First-principles data

Calculations on orthorhombic Ta1 Ti1 W4 (Cmmm) with HSE yield a N(E) within ~0.2 eV of EF of 0.559 states/eV per atom.
With r²SCAN, we obtain for monoclinic Ba5 S4 Se1 (C2/m) a formation energy of -2.43 eV/atom.